Simulation summary

ordered GaP0.2As0.8 (I-4m2), (100) facet, 4.0 Å thick layer by r2SCAN+D3(BJ) → surface formation energy 0.72 J/m^2
Al6As5Ga2Sb3 (Cm), neutral missing arsenic atom (site 3 of 5), calculated in a cell of 32 atoms by LDA (remark: doubtful) → total spin magnetic moment of the cell 0.000 μB, highest spin magnetic moment among all atomic sites 0.000 μB